Calculated properties

According to r2SCAN, B at the Σ5 (001) twist grain boundary in bcc Mo (interstitial, 1.01 solute atoms per nm²) has a closest B-Mo approach of 2.20 Å, a net Bader charge of the B solute atom of -1.09 e and a grain boundary expansion relative to the clean boundary, measured along the boundary normal of 0.06 Å.

At the HSE06 on r2SCAN+rVV10 geometries level, the rutile polymorph of TiO2 (film orientation: (111), biaxial strain: -0.5%, SG: C2/m) (remark: not checked against measurements) shows a theoretical bandgap of 3.41 eV.